crystal, space group, measured, functional, result
AlB2-type CaSi2, -, -, DFT-r2SCAN, density of states at the Fermi level 0.51 per eV per atom
Mg3RhPd, Cmcm, -, DFT-r2SCAN, mean Bader charge on magnesium atoms 1.50 e; mean Bader charge on rhodium atoms -2.42 e; mean Bader charge on palladium atoms -2.07 e
rhombohedral SrLaAsTe, R3m, -, r2SCAN+rVV10, electric field gradient Vzz at Te 0.84 ×10²¹ V/m²; asymmetry parameter of the electric field gradient at Te 0.00
AcMg4In2, R-3m, -, DFT-r2SCAN, imaginary part of the interband dielectric function at 0.5 eV 44; imaginary part of the interband dielectric function at 0.75 eV 28; imaginary part of the interband dielectric function at 1 eV 26; imaginary part of the interband dielectric function at 1.25 eV 28; imaginary part of the interband dielectric function at 1.5 eV 31; imaginary part of the interband dielectric function at 2 eV 33
orthorhombic SrRhGa4, Pmma, -, DFT-r2SCAN, electric field gradient Vzz at Sr -3.59 ×10²¹ V/m²; asymmetry parameter of the electric field gradient at Sr 0.85; Sr NQCC (absolute value) 26.5 MHz; max. NQR freq. (Sr) 4.14 MHz
triclinic YbCdP2O7, P-1, -, DFT-r2SCAN, site-projected magnetic moment of Yb 0.13 μB
tetragonal Hf2Pt2GaSb, I-42d, -, r2SCAN shifted to the HSE06 gap, "theoretical excess of the optical onset over the energy gap 0.47 eV; photon energy hν at the 10 per micron onset of direct absorption 2.17 eV; direct optical absorption coefficient α at λ = 589 nm 5.9 per μm; ideal solar cell efficiency η (thickness L = 0.5 μm, direct absorption) 19.0 %"
rhombohedral CoNi2Pd, R3m, -, DFT-r2SCAN, electron occupation of the 3d subshell per cobalt atom 7.7; occupied Co 3d band center relative to the Fermi level -3.05 eV; electron occupation of the 3d subshell per nickel atom 8.8; occupied Ni 3d band center relative to the Fermi level -2.21 eV; electron occupation of the 4d subshell per palladium atom 9.3; occupied Pd 4d band center relative to the Fermi level -3.37 eV
tetragonal Ca2NiRuGe2, P-4m2, -, DFT-r2SCAN, electron occupation of the 4p subshell per germanium atom 3.4; occupied Ge 4p band center relative to the Fermi level -3.13 eV
orthorhombic FePt, Pmma, "FePt (L1_0, P4/mmm): magnetic anisotropy constant = 7 MJ/m³ (K1); FePt (P4/mmm): saturation magnetisation = 1.382 T (bulk)", r2SCAN + spin-orbit coupling, magnetic anisotropy constant K 3.34 MJ/m³; MAE 0.58 meV per magnetic atom; magnetic anisotropy field HK 5.6 T; magnetic hardness parameter √(K/(μ₀M_s²)) 1.36; BH_max limit 454 kJ/m³; spin contribution to the magnetization 1.51 T
tetragonal Ag2AuGeSe4, I-4, -, r2SCAN+rVV10, shortest Ge–Se distance 2.39 Å; shortest Au–Se distance 2.56 Å; shortest Ag–Se distance 2.59 Å
LaCo2Zn5, Immm, -, DFT-r2SCAN, width of the hyperbolic frequency range 0.00 eV; mean interband ε″ (800–2500 nm) 53
tetragonal Ba5In, P4/mmm, -, DFT-r2SCAN, shortest Ba–In distance 3.65 Å; distance between nearest barium atoms 4.10 Å
triclinic Fe8O9, P-1, -, r2SCAN+U, net spin moment 0.00 μB per atom
LiClO4·3H2O, P63mc, -, r2SCAN+rVV10, effective mass of holes in the a–b plane 31 m0; hole eff. mass (c direction) 7.0 m0
Ca2As2Te, I4/mmm, -, r2SCAN+rVV10, Ca 3d contribution to N(EF) in states per eV per Ca atom 0.20; As 4s contribution to N(EF) in states per eV per As atom 0.033; As 4p contribution to N(EF) in states per eV per As atom 0.43; Te 5s contribution to N(EF) in states per eV per Te atom 0.00; Te 5p contribution to N(EF) in states per eV per Te atom 0.016